Simulation summary

Compound & Symmetry & Functional & Result \\
\hline
Sc2Fe2B2C & #12 & DFT (r2SCAN) & electric field gradient V_zz at B -1.19 ×10²¹ V/m²; electric field gradient asymmetry η at the boron nucleus 0.95; magnitude of C_Q(B) 1.16 MHz; highest NQR transition frequency for B 0.665 MHz; electric field gradient V_zz at C -2.32 ×10²¹ V/m²; electric field gradient asymmetry η at the carbon nucleus 0.68 \\
LiTaSeS & P63mc & DFT (r2SCAN) & electric field gradient V_zz at Li -0.048 ×10²¹ V/m²; electric field gradient asymmetry η at the lithium nucleus 0.00; magnitude of C_Q(Li) 0.046 MHz; highest NQR transition frequency for Li 0.023 MHz; electric field gradient V_zz at Ta -6.95 ×10²¹ V/m²; electric field gradient asymmetry η at the tantalum nucleus 0.00 \\